| Formula | Space group | Case | measured | Theory | Remark | Result |
|---|---|---|---|---|---|---|
| La$_{2}$Ni$_{3}$AlGe$_{4}$ | P$\bar{4}$m2, tetragonal | - | - | LDA | doubtful: it includes the strain energy of another functional's geometry | ΔE$_{f}$ -0.74 eV atom⁻¹ |
| (110) RuRhZnSn surface | F$\bar{4}$3m, cubic | 8.7 Å thick film | - | r²SCAN | - | work function φ 4.67 eV |
| NbW$_{3}$S$_{3}$Se$_{5}$ | Cm, monoclinic | neutral W vacancy defect (VW) (site 1 of 3), 24-atom simulation cell, with respect to the elemental phases | - | rVV10 | doubtful: the cell, or its vacuum, may be too small for this result | defect formation energy 4.31 eV |
| ω-Ti | - | Sn substitutional (SnTi) (14-fold site), sublattice concentration 1/36 | - | LDA | doubtful: the average over energy may be far from the value at the Fermi level itself, and can even change the other way | DOS near E$_{F}$ (about ±0.4 eV) 1.200 states/eV per atom |
| (11$\bar{2}$0) SrCaAu$_{2}$Ga$_{2}$ surface | P$\bar{3}$m1, trigonal | 9.1 Å thick film | - | rev-vdW-DF2 | doubtful: it includes the strain energy of another functional's geometry | surface energy 1.01 J/m2 |
| WPd$_{7}$ | I4/mmm, tetragonal | - | - | PBEsol | - | bulk elastic modulus 222 GPa |
| Nb$_{4}$O$_{5}$ | P4$_{2}$/nmc, tetragonal | Sb at the Nb position (SbNb), sublattice concentration 1/16 | - | PBEsol | - | energy of substitution 3.90 eV |
| PuGe$_{3}$ | Pm$\bar{3}$m, cubic | - | - | r²SCAN | not the ground state | DOS near E$_{F}$ (about ±0.2 eV) 0.830 states/eV per atom; average Fermi velocity 3.691 10⁵ m/s; spin polarisation in the vicinity of the Fermi level 37.01 %; highest spin magnetic moment among all atomic sites 4.909 μ_B |
| Nb$_{3}$S$_{4}$ | P$\bar{3}$m1, trigonal | Mo at the Nb position (MoNb) (site 1 of 2), sublattice concentration 1/12 | - | optB88-vdW | - | DOS near E$_{F}$ (about ±0.4 eV) 0.351 states/eV per atom |
| (11$\bar{2}$0) Ta$_{2}$AlC MAX phase surface | - | 4.6 Å thick film | bulk Ta2AlC (211 MAX phase, P63/mmc): band gap 0 eV (a metal, no gap) | HSE06 | - | calculated electronic band gap 0.00 eV |
| InGaAl3Sb5 | Imm2 | (010) surface, 6.6 Å film | - | HSE06 | - | E$_{vac}$ − E$_{VBM}$ 5.08 eV |
| Hf5Te4 | I4/m | W substituting for Hf (13-fold site), 1 in 15 | - | r²SCAN | - | DOS near E$_{F}$ (about ±0.4 eV) 0.489 states/eV per atom |
| BaPdAs | P$\bar{6}$m2, hexagonal | - | - | PBEsol+SOC | - | DOS near E$_{F}$ (about ±0.2 eV) 0.669 states/eV per atom; average Fermi velocity 4.212 10⁵ m/s |
| Chevrel-phase Mo$_{3}$Te$_{4}$ | - | Cl at the Te position (ClTe) (3-fold site), sublattice concentration 1/16 | - | r²SCAN | - | lattice parameter along the a axis 10.36 Å; unit cell dimension c 11.89 Å; average distance from the dopant site to its 3 nearest neighbors 2.498 Å; volume change per atom -0.780 % |
| Ti3Co2Au3 | P-62m | (10-10) surface, 11.8 Å film | - | PBEsol | - | DOS near E$_{F}$ (about ±0.2 eV) 0.951 states/eV per atom |
| YbCoIn5 | P4/mmm | Pb substituting for In (12-fold site), 1 in 20 | - | PET-OMat-S (machine-learned potential) | - | energy of substitution 0.39 eV |
| NbIr | P4/mmm | - | - | HSE06 | - | DOS near E$_{F}$ (about ±0.4 eV) 0.681 states/eV per atom |
| WB | C2/c, monoclinic | - | - | vdW-DF-cx | - | DOS near E$_{F}$ (about ±0.4 eV) 0.381 states/eV per atom |
| scandium indium fluoride ScInF4 | No. 2 | Ti at the Sc position (Ti_Sc), 1 in every 6 substituted | - | HSE06 | - | lattice parameter along the a axis 5.309 Å; lattice parameter b 5.807 Å; unit cell dimension c 7.326 Å; average distance from the dopant site to its 6 nearest neighbors 1.987 Å; volume change per atom -0.845 % |
| HfZrS$_{4}$ | C2/m, monoclinic | isolated sheet, 2-layer stack | - | HSE06+D3 | - | cleavage energy 0.25 J/m2 |
| V11Cr | Cmmm | - | - | PBEsol | - | average volume per atom 12.8 Å³ per atom |
| YLu$_{5}$Ru$_{4}$Ni$_{2}$ | I4/mmm, tetragonal | - | - | vdW-DF2 | - | DOS near E$_{F}$ (about ±0.4 eV) 0.497 states/eV per atom |
| MgHg$_{2}$ZnS$_{4}$ | P3m1, trigonal | Li at the Hg position (LiHg) (site 2 of 2), sublattice concentration 1/8 | - | r²SCAN | - | lattice parameter along the a axis 3.995 Å; unit cell dimension c 13.30 Å; average distance from the dopant site to its 4 nearest neighbors 2.396 Å; volume change per atom -2.307 % |
| Na2MnTeO6 | R3 | F substituting for O (3-fold site), 1 in 24 | - | r²SCAN | - | total spin magnetic moment of the cell 13 μ_B; highest spin magnetic moment among all atomic sites 3.425 μ_B |